Task: estimate the r²SCAN ΔSCF on r²SCAN+rVV10 geometries result for a Sn atom (in C9H27N3Sn; bonded to 3 N and C, and to O of the surface) of reacted Sn(iPr)(NMe2)3 (turned into C9H27N3Sn (with H2 from the slab, on O)) on α-cristobalite SiO2(101) with 4.9 single silanols per nm² (coverage 0.61 per nm²) (remark: its lab check passed, but had no case like this; its calibration, in a metal, may not carry over; other products may be lower).
Answer: core-level Sn 3d5/2 binding energy (from the vacuum level of the adsorbate-free surface, calibrated to one measured line) 492.62 eV

Task: estimate the HSE06 ΔSCF on r²SCAN+rVV10 geometries result for a Sn atom (in F3Sn; bonded to 3 F, and to 2 O of the surface) of reacted SnF4 (split into F3HOSn (with OH from the slab, on O) and F (on Al)) on hydroxyl-covered (0001) face of alpha-Al2O3 bearing 15.3 bridged OH groups per square nanometre (surface coverage 0.73 nm⁻²) (remark: its lab check passed, but had no case like this; its calibration, in a metal, may not carry over; other products may be lower; less sure, as electrons probably drifted into a level that the hole pulls down).
Answer: core-level Sn 3d5/2 binding energy (from the vacuum level of the adsorbate-free surface, calibrated to one measured line) 492.34 eV

Q: What does PBEsol ΔSCF on r²SCAN+rVV10 geometries give for a Sn atom (in C6H18N3Sn; bonded to 3 N, and to Rh of the surface) of reacted Sn(NMe2)4 (split into C6H18N3Sn (on Rh) and C2H6N (on Rh)) on pristine Rh(111) (surface coverage 1.01 nm⁻²) (remark: its lab check passed, but had no case like this; its calibration, in a metal, may not carry over; other products may be lower)?
A: The core-level Sn 3d5/2 binding energy (from the Fermi level, calibrated to one measured line) is 485.51 eV.